Calculated properties

WSiC2 (P3m1) by PET-OMat-S (machine-learned potential) → C44 64.14 GPa
ZrSn3S8 (R-3m) by MACE-MPA-0 (machine-learned potential) → C44 19.72 GPa, Poisson's ratio (Hill) 0.247
Sb3Se8 (R-3) by PET-OMAD-S (machine-learned potential) → C44 25.68 GPa, highest Γ-point phonon frequency of the simulation cell 191.9 cm-1, Poisson's ratio (Hill) 0.340, longitudinal acoustic velocity (polycrystalline average) 3.200 km/s, isotropic aggregate VS 1.578 km/s, Debye temperature ΘD from the average sound velocity 179.6 K
MnFeNi2 (P4mm) by MEAM (force field) → C44 76.44 GPa, Poisson's ratio (Hill) 0.340, longitudinal acoustic velocity (polycrystalline average) 5.475 km/s, isotropic aggregate VS 2.698 km/s, Debye temperature ΘD from the average sound velocity 398.8 K
CaMgGe2Si2 (R3m) by PET-OMat-S (machine-learned potential) → C44 27.09 GPa
K2ZnS2O6 (R-3m) by SevenNet-0 (machine-learned potential) → C44 14.73 GPa, highest Γ-point phonon frequency of the simulation cell 916.8 cm-1, Poisson's ratio (Hill) 0.300, longitudinal acoustic velocity (polycrystalline average) 5.012 km/s, isotropic aggregate VS 2.680 km/s, Debye temperature ΘD from the average sound velocity 367.8 K
MgZn4S5 (R3m) by PET-OMat-S (machine-learned potential) → C44 25.11 GPa
MgZnSi2O6 (R3) by MACE-MPA-0 (machine-learned potential) → C44 55.93 GPa, highest Γ-point phonon frequency of the simulation cell 749.5 cm-1, Poisson's ratio (Hill) 0.285, longitudinal acoustic velocity (polycrystalline average) 8.253 km/s, isotropic aggregate VS 4.524 km/s, Debye temperature ΘD from the average sound velocity 717.1 K
AgFeAs (P4/nmm) by MACE-MPA-0 (machine-learned potential) → C44 17.40 GPa, Poisson's ratio (Hill) 0.380, longitudinal acoustic velocity (polycrystalline average) 4.160 km/s, isotropic aggregate VS 1.832 km/s, Debye temperature ΘD from the average sound velocity 247.3 K
Zr2N2ClBr (R3m) by PET-OMat-S+D3(BJ) (machine-learned potential) → C44 7.20 GPa, Poisson's ratio (Hill) 0.307
HfTiN2 (P-6m2) by PET-OMAD-S (machine-learned potential) → C44 120.5 GPa, Poisson's ratio (Hill) 0.245, longitudinal acoustic velocity (polycrystalline average) 6.577 km/s, isotropic aggregate VS 3.821 km/s, Debye temperature ΘD from the average sound velocity 579.3 K
HgCdTe2 (I-42d) by DFT (PBEsol) (remark: doubtful: the k-mesh, or the interpolation on it, may be too coarse) → C44 17.96 GPa, Poisson's ratio (Hill) 0.363, longitudinal acoustic velocity (polycrystalline average) 2.912 km/s, isotropic aggregate VS 1.349 km/s, Debye temperature ΘD from the average sound velocity 139.2 K
In3Al2P2As3 (R3m) by SevenNet-l3i5+D3(BJ) (machine-learned potential) → C44 25.92 GPa, Poisson's ratio (Hill) 0.297, Vickers hardness HV from an empirical formula 4.499 GPa, longitudinal acoustic velocity (polycrystalline average) 4.766 km/s, isotropic aggregate VS 2.563 km/s, Debye temperature ΘD from the average sound velocity 291.0 K
Zn6Te4SSe (P-4m2) by Stillinger-Weber (force field) → C44 31.73 GPa, highest Γ-point phonon frequency of the simulation cell 410.5 cm-1, mixing energy relative to Zn6S5Se and Zn6Te5Se in the P-4m2 structure 19.76 meV/atom
Ta3Nb3CN5 (P4mm) by PET-OMat-S (machine-learned potential) → C44 72.08 GPa, Poisson's ratio (Hill) 0.317
GaLu2InO6 (R3) by MACE-MPA-0+D3(BJ) (machine-learned potential) → C44 70.31 GPa, highest Γ-point phonon frequency of the simulation cell 613.6 cm-1, mixing energy relative to GaIn3O6 and GaLu3O6 in the R3 structure -1.234 meV/atom, Poisson's ratio (Hill) 0.318, longitudinal acoustic velocity (polycrystalline average) 5.469 km/s, isotropic aggregate VS 2.824 km/s
HgSnNP (P3m1) by DFT (PBE) (remark: doubtful) → C44 16.97 GPa, Poisson's ratio (Hill) 0.319, longitudinal acoustic velocity (polycrystalline average) 3.791 km/s, isotropic aggregate VS 1.956 km/s, Debye temperature ΘD from the average sound velocity 233.1 K
LaRu3GeSi (P-6c2) by MACE-MPA-0 (machine-learned potential) (remark: doubtful) → C44 57.25 GPa, Poisson's ratio (Hill) 0.339
ilmenite-type NaNbO3 (R-3) by DFT (PBE) → C44 25.50 GPa, Poisson's ratio (Hill) 0.288, longitudinal acoustic velocity (polycrystalline average) 5.598 km/s, isotropic aggregate VS 3.054 km/s, Debye temperature ΘD from the average sound velocity 428.4 K
TiRu2 (I41/amd) by PET-MAD-S 1.6 (machine-learned potential) → C44 84.30 GPa
TaMoN2 (P-3m1) by PET-OMat-S (machine-learned potential) → C44 269.0 GPa
BaCuCoAs2 (I-4m2) by PET-OMat-S (machine-learned potential) → C44 33.28 GPa
Sn3Si4 (R3m) by MACE-MPA-0 (machine-learned potential) → C44 23.93 GPa
Al2NP (P3m1) by BLYP (remark: doubtful) → C44 56.54 GPa, Poisson's ratio (Hill) 0.247, Vickers hardness HV from an empirical formula 8.958 GPa, longitudinal acoustic velocity (polycrystalline average) 8.305 km/s, isotropic aggregate VS 4.815 km/s, Debye temperature ΘD from the average sound velocity 630.7 K
InGaAsBi (R3m) by PET-OMAD-S (machine-learned potential) → C44 16.98 GPa, highest Γ-point phonon frequency of the simulation cell 232.2 cm-1
Fe2Co3Ni3 (P-4m2) by SevenNet-l3i5 (machine-learned potential) → C44 144.8 GPa
Bi2SSeTe (R3m) by PET-OMat-S+D3(BJ) (machine-learned potential) → C44 20.17 GPa, Poisson's ratio (Hill) 0.277
TaNb2V3N6 (P-6) by PET-OMat-S (machine-learned potential) → C44 166.2 GPa, highest Γ-point phonon frequency of the simulation cell 699.7 cm-1, mixing energy relative to TaVN2 and NbVN2 in the P-6 structure 6.537 meV/atom
Ga3AlO6 (R3) by DFT (PBEsol) → C44 92.17 GPa, Poisson's ratio (Hill) 0.295, longitudinal acoustic velocity (polycrystalline average) 7.921 km/s, isotropic aggregate VS 4.273 km/s, Debye temperature ΘD from the average sound velocity 672.6 K
Ba6PbSnO2 (P4/mmm) by SevenNet-0+D3(BJ) (machine-learned potential) → C44 17.58 GPa, highest Γ-point phonon frequency of the simulation cell 284.7 cm-1, Poisson's ratio (Hill) 0.321, longitudinal acoustic velocity (polycrystalline average) 3.292 km/s, isotropic aggregate VS 1.690 km/s, Debye temperature ΘD from the average sound velocity 175.8 K
NiAgCu2 (P-3m1) by MACE-MPA-0 (machine-learned potential) → C44 33.20 GPa, Poisson's ratio (Hill) 0.346, longitudinal acoustic velocity (polycrystalline average) 4.345 km/s, isotropic aggregate VS 2.107 km/s, Debye temperature ΘD from the average sound velocity 296.8 K
Mn2Fe3Co3 (R-3m) by MEAM (force field) → C44 58.95 GPa, highest Γ-point phonon frequency of the simulation cell 310.1 cm-1, mixing energy relative to MnFe3 and MnCo3 in the R-3m structure -56.49 meV/atom, Poisson's ratio (Hill) 0.346, longitudinal acoustic velocity (polycrystalline average) 5.932 km/s, isotropic aggregate VS 2.878 km/s